First-principles data

With HSE06 ΔSCF on r²SCAN+rVV10 geometries, we obtain for an F atom (bonded to 2 Hf of the surface; one of 3 alike) of reacted NF3 (split into N (on O) and 3 × F (on Hf)) on clean monoclinic HfO2(001) slab (at a coverage of 0.95/nm²) (remark: not checked against measurements; the surface is metastable, as it has a lower form; other products may be lower) a F 1s binding energy shift relative to F bonded to N in gas-phase NF3 of -4.35 eV.
Calculations on a silicon vacancy paired with fluorine substituting for carbon in 4H-SiC (4H polytype, charge -3, on the Si site with 4 C at 1.88 to 1.89 Å and the C site with 4 Si at 1.88 to 1.90 Å, atom: F with 1 Si at 1.62 Å, part of the defect) with PBEsol ΔSCF on r²SCAN geometries (remark: such values missed their lab check, which had only other elements) yield a F 1s XPS chemical shift vs. F on the C site (q = +1) of -3.19 eV.
With HSE06 ΔSCF on r²SCAN+rVV10 geometries, we obtain for an F atom (in C5H3F6O2; bonded to C; one of 6 alike) of reacted hexafluoroacetylacetone (enol) (turned into C5H3F6O2 (with H from the slab, on Si)) on H/Si(100)-(2×1) (1 ML, one H per dimer atom) (at a coverage of 0.85/nm²) (remark: not checked against measurements; other products may be lower) a core-level F 1s binding-energy shift relative to F bonded to C in gaseous Hhfac, a mean over 6 such atoms of -1.74 eV.
With HSE06 ΔSCF on r²SCAN+rVV10 geometries, we obtain for an F atom (bonded to Al of the surface) of reacted CF2 (split into CF (on Al and O) and F (on Al)) on a-Al2O3 (7.2 F/nm²) (at a coverage of 0.90/nm²) (remark: not checked against measurements; one small patch, and a learned potential made the glass; the surface is metastable, as it has a lower form; other products may be lower) a F 1s binding energy shift relative to F bonded to C in gas-phase CF2 of -3.95 eV.
Calculations on an F atom (bonded to Ti; one of 2 alike) of intact adsorbed TiF4 on bare (001) surface of C54-TiSi2 (at a coverage of 0.64/nm²) with r²SCAN ΔSCF on r²SCAN+rVV10 geometries (remark: not checked against measurements; the thin slab distorts; the surface is metastable, as it has a lower form) yield a ΔBE(F 1s) vs. F bonded to Ti in TiF4(g) (adsorbate-free surface work function Φ added) of -5.11 eV, a F 1s BE shift, initial-state part (adsorbate-free surface WF added, reference: F bonded to Ti in gas-phase TiF4) of -2.32 eV and an electronic relaxation part of the work-function-corrected fluorine 1s XPS shift vs. F attached to Ti in TiF4 vapour (Φ of the adsorbate-free surface added) of -2.79 eV.
Calculations on an F atom (bonded to C; F-C 1.34 Å; one of 3 alike) of intact adsorbed hexafluoroacetylacetone (enol) on clean Mo(110) (at a coverage of 0.89/nm²) with RPBE ΔSCF on r²SCAN+rVV10 geometries (remark: not checked against measurements) yield a core-level F 1s binding-energy shift (relative to F bonded to C in gaseous Hhfac, F-C 1.35 Å, after adding the adsorbate-free surface's work function) of -2.13 eV.
With PBEsol ΔSCF on r²SCAN+rVV10 geometries, we obtain for an F atom (bonded to La of the surface; accepting 3 H bonds from O) of reacted HF (split into F (on La) and H (on O)) on hydroxylated (0001) slab of hexagonal La2O3 (OH coverage: 10.0 nm⁻²) (at a coverage of 0.83/nm²) (remark: not checked against measurements; one of several forms of this termination; the surface is metastable, as it has a lower form; other products may be lower; a little less sure, as it converged slowly) a F 1s binding energy shift relative to F bonded to H in gas-phase HF of -6.99 eV.
With r²SCAN ΔSCF, we obtain for zinc substituting for gallium paired with fluorine substituting for oxygen in monoclinic Ga2O3 (charge 0, on the O site with 3 Ga at 1.84 to 1.94 Å and the Ga site with 4 O at 1.84 to 1.87 Å, atom: F with 2 Ga at 2.06 Å, 1 Zn at 2.09 Å and 1 O at 2.57 Å, part of the defect) (remark: such values missed their lab check, which had only other elements) a F 1s XPS chemical shift vs. F on the O site (q = +1) of -0.86 eV, an initial-state term of ΔEB(F 1s) (reference: F on the O site, defect charge +1) of -0.86 eV and a F 1s XPS shift due to final-state effects (referenced to fluorine substituting for oxygen in the +1 charge state) of 0.00 eV.